Simulation summary

HSE06@PBE gives ordered Cd$_{0.5}$Zn$_{0.5}$S$_{0.75}$Se$_{0.25}$ (P3m1) ((0001) biaxial strain, ε = +1.5%) a calculated minimum direct band gap of 1.774 eV.

RPBE+D3 gives PbHgSeTe (Pmm2) (remark: doubtful: the gap is so narrow that the bands may be crossed or inverted) a calculated minimum direct band gap of 1.036 eV.